Q: What does r2SCAN give for Ni8ZnSi2 [Immm]?
A: The elastic stiffness C11 is 320 GPa, the elastic stiffness C12 is 158 GPa, the elastic stiffness C13 is 167 GPa, the elastic stiffness C22 is 272 GPa, the elastic stiffness C23 is 180 GPa and the elastic stiffness C33 is 243 GPa.

Task: estimate the r2SCAN result for HfNiBC [P4/nmm].
Answer: elastic stiffness C11 380 GPa, elastic stiffness C12 192 GPa, elastic stiffness C13 137 GPa, elastic stiffness C33 441 GPa, elastic stiffness C44 99.3 GPa and elastic stiffness C66 195 GPa

Task: estimate the r2SCAN result for Cr2AlC MAX phase [P63/mmc].
Answer: elastic stiffness C11 347 GPa, elastic stiffness C12 64.7 GPa, elastic stiffness C13 82.8 GPa, elastic stiffness C33 347 GPa and elastic stiffness C44 130 GPa

Q: What does r2SCAN give for WCrSi4 [C2/m]?
A: The elastic stiffness C11 is 534 GPa, the elastic stiffness C12 is 97.5 GPa, the elastic stiffness C13 is 81.9 GPa, the elastic stiffness C22 is 418 GPa, the elastic stiffness C23 is 121 GPa and the elastic stiffness C33 is 446 GPa.

Task: estimate the r2SCAN result for Ba2NbF8 [Cm].
Answer: elastic stiffness C46 -2.9 GPa

Task: estimate the r2SCAN result for Cu2AsO4 [I41/amd].
Answer: elastic stiffness C11 275 GPa, elastic stiffness C12 166 GPa, elastic stiffness C13 65.8 GPa, elastic stiffness C33 40.3 GPa, elastic stiffness C44 20.5 GPa and elastic stiffness C66 36.1 GPa

Q: What does r2SCAN give for Ba2Zr2O5 [P4/mmm]?
A: The elastic stiffness C11 is 311 GPa, the elastic stiffness C12 is 92.2 GPa, the elastic stiffness C13 is 54.9 GPa, the elastic stiffness C33 is 133 GPa, the elastic stiffness C44 is 69.5 GPa and the elastic stiffness C66 is 88.1 GPa.

Task: estimate the r2SCAN result for Y2Co2Ge2C [C2/m].
Answer: elastic stiffness C46 6.5 GPa

Q: What does r2SCAN give for Ca5SeS4 [C2/m]?
A: The elastic stiffness C44 is 38.4 GPa, the elastic stiffness C55 is 43.5 GPa, the elastic stiffness C66 is 50.7 GPa, the elastic stiffness C15 is -3.5 GPa, the elastic stiffness C25 is -7.5 GPa and the elastic stiffness C35 is 10.9 GPa.

Q: What does r2SCAN give for AgPt4Se8 [F-43m]?
A: The elastic stiffness C11 is 82.7 GPa, the elastic stiffness C12 is 55.6 GPa and the elastic stiffness C44 is 30.6 GPa.

Task: estimate the r2SCAN result for Cu4AuSb [F-43m].
Answer: elastic stiffness C11 173 GPa, elastic stiffness C12 110 GPa and elastic stiffness C44 47.1 GPa

Task: estimate the r2SCAN+rVV10 result for C10H11BrClNO3 [P21].
Answer: elastic stiffness C46 -1.3 GPa